Calculated properties

1. CH2CCH2* dissociation to CH2CCH* + H* at the (111) surface of copper: RPBE//rev-vdW-DF2 energy of the transition state relative to the gas-phase reactant 1.50 eV
2. amorphous InGaZnO4 with a low mass density of 4.75 g cm⁻³, H atom (neighbours In at 1.74 Å (which has 4 O); nearest O at 2.83 and 2.86 Å) at interstitial H (charge -1; as H on metal; nearest metals In at 1.7 Å, In at 3.0 Å, Ga at 3.2 Å, In at 3.3 Å and Zn at 3.6 Å): HSE06 on r²SCAN geometries (remark: such values missed their lab check, which had only other elements; a learned potential made the glass; usually not the lowest form at this charge) quadrupole coupling C_Q of ²H 0.057 MHz, field-gradient asymmetry η 0.08
3. α-Si3N4 in P31c, interstitial Li, with the pure elements as reservoirs: DFT-HSE06 (remark: a lower state may be missing; not checked against measurements) formation energy with Fermi level in mid gap -0.37 eV, most stable charge with Fermi level in mid gap 1 e, formation energy with Fermi level at valence band top (charge +1) -3.43 eV
4. Al2Sc intermetallic in No. 227, randomly distributed substitutional Sc on Al sites, concentration 9% on the aluminum sublattice, 5.9 per 100 sites overall, frozen ions, orientationally averaged: LDA + Kubo-Greenwood on PBEsol geometries (remark: not checked against measurements) residual resistivity 129 μΩ cm, residual resistivity per defect concentration 22 μΩ cm per % of sites
5. H interstitial in 1:1:2 (In:Ga:Zn) amorphous In-Ga-Zn oxide, simulation cell of 162 atoms, sample ID 5: HISS (remark: a learned potential made the glass; the activation energy is too high, to judge by measurements) long-range migration barrier from the deepest site (charge +1) 1.32 eV
6. wurtzite BeO with Zn on 41.7% of the cation sites, stress-free, one quasi-random Be28Zn20O48 cell: DFT-HSE06 (remark: not checked against measurements) longitudinal sound speed along c at open circuit 8.50 km/s
7. a-InGaZnO (In:Ga:Zn = 2:1:1), O atom (bonded to 1 Ga and 2 Zn; 2.87 Å from the defect) at an O vacancy holding one H (charge -1; as H on metal; the missing O was bonded to 3 In and 1 Zn; nearest metals Zn at 1.9 Å, In at 2.2 Å, In at 2.2 Å, In at 2.8 Å and Zn at 3.5 Å): DFT-r2SCAN (remark: such values missed their lab check; a learned potential made the glass; it may ionize in a larger cell; metals trap two of the electrons, and in HSE06 such forms are almost never as stable as charge +1) quadrupole coupling C_Q of ¹⁷O -4.99 MHz, field-gradient asymmetry η 0.74
8. clean (111) facet of bixbyite-structured In2O3, C atom (in C2H5S; bonded to 3 H and C) of reacted EtSH (split into C2H5S (on In) and H (on O)), θ = 0.56 nm⁻²: r²SCAN on r²SCAN+rVV10 geometries (remark: other products may be lower) Bader charge of C (ground state) 0.10 e, Bader charge of C (with the core hole, counting its charge) -1.10 e, adsorbate's gain of Bader electrons with the core hole (which overstates the charge transfer) 0.18